DFT results

We ran revPBE on Mg_Zn× in ordered Cd0.25Mg0.25Zn0.5Se0.5Te0.5 (Cmm2) (32-atom cell, from the pure elements) (remark: doubtful: it includes the strain energy of another functional's geometry) and found that its ΔEf is -0.92 eV. We ran PBE+D3(BJ) on a two-dimensional (2D) nanosheet of WSSe (P-3m1) (4 layers) and found that its ionization energy is 5.67 eV. When ordered Al0.2In0.4Ga0.4P (I-4m2) is calculated with r2SCAN+rVV10, the orientationally averaged effective hole mass (harmonic average) is 0.249 mₑ, the shear modulus (VRH average) is 44.45 GPa, the E_Hill is 112.9 GPa, the elastic constant C11 is 150.0 GPa, the elastic constant C12 is 32.51 GPa and the elastic constant C13 is 61.59 GPa. We ran LAK on a (010)-oriented surface of Ir2Se3 (Pbcn) (6.3 Å film) (remark: doubtful: it includes the strain energy of another functional's geometry) and found that its γ_surf is 0.88 J m⁻². When PdPt4 (C2/m) is calculated with PET-MAD-S 1.6 (machine-learned potential) (remark: without LO-TO splitting), the highest optical phonon frequency at Γ is 183 1/cm. When a two-dimensional (2D) nanosheet of AuH4CoO4 (P-1) (2 layers) is calculated with r2SCAN+rVV10, the CBM depth below vacuum is 2.73 eV. We ran r2SCAN on Hf4S5ClSe2 (P3m1) (far pair) (remark: doubtful: it includes the strain energy of another functional's geometry) and found that its defect–defect interaction energy (negative if attractive) is -0.008 eV. When LaB3C3 (R3m) is calculated with PBEsol, the volume per atom is 9.8 Å3/atom. When a two-dimensional (2D) nanosheet of In3TeSeS (Cm) (2 layers) is calculated with PBE+D3(BJ), the CBM depth below vacuum is 4.45 eV. We ran HSE06 on a (0001)-oriented surface of hexagonal BiNa3 (P63/mmc) (19.3 Å film) and found that its ionization energy is 3.12 eV. We ran PET-OMat-S (machine-learned potential) on Al6PSb3As2 (Pm) and found that its formation energy is -0.30 eV per atom. We ran r2SCAN on a (010)-oriented surface of ordered Sn0.5Ge0.5Te (Cm) (6.4 Å film) (remark: doubtful: it includes the strain energy of another functional's geometry) and found that its γ_surf is 0.34 J m⁻². We ran SevenNet-0 (machine-learned potential) on Sb_As (next to 4 Al) in Al4GaInAs6 (P2) (1 in 12) and found that its substitution energy is 0.67 eV. We ran r2SCAN on a thin (001)-oriented layer of SrTe (about 13 Å thick) and found that its CBM depth below vacuum is 2.46 eV. We ran PBEsol on a (110)-oriented surface of Cu3Co (Pmmm) (8.1 Å film) and found that its γ_surf is 1.82 J m⁻². When W_Te× in a sheet of WTe2 (36-atom cell, W-rich) is calculated with r2SCAN (remark: doubtful: it includes the strain energy of another functional's geometry), the ΔEf is 4.43 eV.